[PET-OMat-S (machine-learned potential)] CrAl8 (space group I4/mmm): heat of formation = -0.01 eV atom⁻¹